Simulation summary

SiH3(NMe2) adsorbed on bare Pd(111), coverage 0.95 per nm², reacted: split into SiC2H7N (on Pd) and 2 × H (on Pd), 2 Si-H bonds opened by r²SCAN+rVV10 -> shortest bond length between an Si atom of the adsorbate and an Pd atom of the surface 2.26 Å, shortest bond length between an H atom of the adsorbate and an Pd atom of the surface 1.65 Å
F⁻-induced Ge-Ge bond breaking in Ge(GeH3)(OH)2-GeH3 (a germanium cluster model) in water, microsolvated by 3 additional H2O, c(etchant) = 1 mol/L, direct path without an adduct by ωB97M-V/C-PCM//B3LYP-D4 (remark: this method missed its lab check) -> complexation free energy at 25 °C (reactant complex minus separated reactants) 25.2 kJ mol⁻¹, free energy of activation for step 1 (Ge-Ge bond rupture with Ge-F bond formation) relative to the separate reactants at 25 °C 87.7 kJ mol⁻¹, Gibbs free energy of the intermediate (bond cleaved, new group on the central atom) relative to the separated reactants at 25 °C 84.1 kJ mol⁻¹, Gibbs free energy change from the isolated reactants to the second transition state (hydrogen transfer) at 25 °C 99.1 kJ mol⁻¹, free energy of the product complex with respect to the isolated reactants at 25 °C 35.7 kJ mol⁻¹
gaseous AlCl2(dmp), name: dichloro(3-dimethylaminopropyl)aluminium by PBE0-D3(BJ)//ωB97X-D3(BJ) (remark: not checked against measurements; the ion is at best metastable) -> anion VDE 1.52 eV
amorphous InGaZnO4 generated with a cooling rate of 3 K/ps, O atom (bonded to 3 In and 1 Zn at 1.97 to 2.22 Å), quenched sample no. 7, free of defects by LAK on r²SCAN geometries (remark: such values missed their lab check; a learned potential made the glass) -> electric quadrupole coupling constant C_Q of the O-17 nucleus 1.59 MHz
oxygen-vacancy–chlorine complex near the interface of an amorphous Al2O3 film on amorphous InGa3Zn2O8, 0.7 Å from interface 1 on the amorphous Al2O3 side by r2SCAN meta-GGA (remark: one site in one model; not checked against measurements) -> energy released on binding a free Cl atom, with the defect in charge state +1 both before and after 4.38 eV
gas-phase reaction InCl2(NH2) → InCl(NH2) + Cl by PBE0-D3(BJ) -> reactant In-Cl distance to the leaving group 2.310 Å, total Wiberg-Mayer bond order to the dissociating ligand 0.90, relaxed force constant of the bond that breaks 216 N/m, net charge on the dissociating ligand in the undissociated reactant from Bader analysis -0.58 e, unrelaxed electronic dissociation energy 382 kJ mol⁻¹
gas-phase negative ion formation via e⁻ + GeCl2I → GeCl2⁻ + I by CCSD(T)//ωB97X-D3(BJ) (remark: not checked against measurements) -> thermochemical threshold at 0 K -0.72 eV
wurtzite AlN (space group P63mc), C on Al's site, charge +1 by GGA-PBEsol -> distance between C and its nearest N neighbour 1.55 Å, k_stretch(C–N) for the nearest N 3.5 eV/Å², d(C–N) for the 2nd–4th nearest N atoms 1.58 Å, k_stretch(C–N) for the 2nd–4th closest N atoms to C 0.7 eV/Å²
gaseous LaFCl2⁻, doublet, anion of: dichlorofluorolanthanum by ωB97X-D3(BJ) -> La-F internuclear distance 2.177 Å, La–Cl distance (center to ligand) 2.683 Å, Cl–La–Cl angle 115 deg, min ∠Cl-La-F 111 deg, largest angle subtended at La by Cl and F 112 deg
a-Al2O3 (7.2 OH/nm²), reaction [C2H3O2]* + Hf(NMe2)4 → NMe2* + [C2H3O2]Hf(NMe2)3* (Hf(NMe2)4 = tetrakis(dimethylamido)hafnium) at a full inhibitor layer of acetic acid (bound by AcOH + OH* → C2H3O2* + H2O; 5.4 per nm²), less one molecule per cell,, surface cell area 1.11 nm² by rev-vdW-DF2//r²SCAN+rVV10 (remark: not checked against measurements; one patch of a glass that a learned potential made; the reference layer relaxed to a lower form; the slab has a lower form) -> transition-state energy referenced to the reactants at infinite separation 0.93 eV, activation barrier relative to the adsorbed state 1.81 eV
beta-Si3N4, Er-on-Si substitution, in the q = -1 charge state by HSE06 (partly with r²SCAN force constants) + T-matrix (remark: not checked against measurements; the defect's scattering is probably a little low; a weak resonance can come from the cell's size; this method makes the pure crystal's conductivity far too high) -> phonon frequency at the scattering resonance 2.3 THz
gas-phase ion-pair formation e⁻ + AlMe(NHtBu) → AlMe⁺ + NHtBu⁻ + e⁻ by CCSD(T)//ωB97X-D3(BJ) (remark: not checked against measurements) -> thermochemical threshold at 0 K 9.74 eV
SiO2 (space group P3121, #152), trigonal α-quartz lattice, (01-11)[2-1-10] shear loading, other strains unconstrained by r2SCAN meta-GGA (remark: the indices depend on the axes' setting, which may be turned 180° about c from the usual one; on a k-mesh that may miss the band edges) -> calculated band-gap energy under 35% shear deformation 5.69 eV
NbSi2 (space group P6222), 0.2 at.% excess Si by PBEsol + dilute-defect thermodynamics (remark: the same calculation in r2SCAN missed its lab check on diffusion in compounds) -> Q_eff for basal-plane diffusion via Si vacancies at 300 °C, E_f + Em 4.10 eV, basal-plane apparent activation energy for diffusion by the Si interstitial mechanism at 300 °C, formation plus migration 2.79 eV
gas-phase dissociation AgCl(CNMe) → Ag(CNMe) + Cl, CNMe: methyl isocyanide by PBE0-D3(BJ)//ωB97X-D3(BJ) (remark: not checked against measurements) -> bond dissociation energy at 0 K 4.50 eV
H_i defect in amorphous In-Zn oxide, cation ratio In:Zn = 1:5, charge -1 (hydroxyl), O–Zn bond lengths 2.04, 2.06 and 2.09 Å, H to next O 2.07 Å by r2SCAN meta-GGA (remark: a learned potential made the glass; this method's wavenumbers just missed their lab check) -> O-H stretching frequency in the harmonic approximation 3494 cm^-1, O–H bond distance 0.977 Å, Bader atomic charge of H 0.58 e